DFT results

| compound | space group | case | method | remark | result |
|---|---|---|---|---|---|
| Ba₂LaRuO₆ | R-3 | - | HSE06 | not the ground state | unit cell dimension a 6.061 angstrom; cell length c 14.64 angstrom; mass per unit volume 6.532 g/cm³; mean nearest-neighbor separation 2.153 angstrom; shortest Ba–neighbor distance in the first coordination shell 2.769 angstrom; distance from barium to the furthest atom in its first coordination sphere 3.069 angstrom |
| YPt | P6₃/mmc | - | r2SCAN | - | mean atomic volume 23.5 Å^3/atom |
| rhombohedral perovskite KNbO₃ | - | uniaxial strain ∥ [11-20]: +3% | DD-r2SCANH | - | calculated energy band gap 4.19 eV |
| FePdPt₂ | P4/mmm | uniaxial strain ∥ [110]: -0.75% | HSE06 | - | calculated energy band gap 0.00 eV |
| C | Fd-3m | +3.38% shear strain between [001] and [110] | N12 | - | E_strained − E_unstrained 10.92 meV/atom; shearing stress (τ) 18.80 GPa |
| IrIn₆ | P4/mmm | biaxial ε_∥ = -2%, (001) plane | r2SCAN | - | density of states within about 0.2 eV of the Fermi energy 0.457 states/eV per atom; average in-plane stress (tensile positive) -1.612 GPa |
| β-Ga₂O₃ | - | biaxial ε_∥ = +3%, (010) plane | r2SCAN | - | distance from oxygen to the furthest atom in its first coordination sphere 2.090 angstrom; strain perpendicular to the (010) plane -1.605 % |
| RbC₂N₂Br | C2/m | - | TASK | doubtful | harmonic mean of the directional hole effective masses 2.695 m0 |
| MgTaZn2 | Fm-3m | - | MACE-MPA-0 (machine-learned potential) | - | enthalpy of formation 0.19 eV per atom |
| Li2GeSTe2 | P3m1 | - | PBEsol | without LO-TO splitting | ω_max(Γ) 301 cm⁻¹ |
| rhombohedral InSe | - | biaxial ε_∥ = -2%, (0001) plane | BEEF-vdW | - | E_strained − E_unstrained 5.677 meV/atom; average in-plane stress (tensile positive) -1.420 GPa |
| Zr₆Ti₄CuAg | I4/mmm | - | r2SCAN+rVV10 | - | mean atomic volume 19.6 Å^3/atom |